Simulation summary

Q: What does GGA-PBE give for LiNbO3-type FeTiO3 ((0001) in-plane biaxial strain of +1%, no out-of-plane cell relaxation)?
A: The maximum site-projected spin moment is 3.462 μ_B, the strain energy per atom is 2.230 meV atom⁻¹ and the avg. in-plane stress (+ = tension) is 3.851 GPa.
In the lab, unstrained FeTiO3 (R-3) shows an ordered moment of 4 μB (for Fe, approximate, neutron diffraction).

Q: What does r²SCAN give for hexagonal perovskite NiRbCl3 (ε_[0001] = +2%, uniaxial)?
A: The maximum site-projected spin moment is 1.577 μ_B, the strain energy per atom is 1.557 meV atom⁻¹ and the longitudinal stress in uniaxial tension (+) or compression (−) is 1.156 GPa.
In the lab, unstrained NiRbCl3 (P63/mmc) shows an ordered moment of 1.3 μB (for Ni, extrapolated to 0 K, neutron diffraction).

Q: What does r²SCAN give for Fe2LuO4 (C2/m) (+2% (001) biaxial strain)?
A: The maximum site-projected spin moment is 3.798 μ_B.

Q: What does PBE+U give for Cr3PbMn4O12 (Im-3)?
A: The maximum site-projected spin moment is 3.870 μ_B.